| Compound | Symmetry | Theory | Volume per atom [Å^3/atom] |
|---|---|---|---|
| Ta4CrRh | P2/m | r²SCAN | 16 |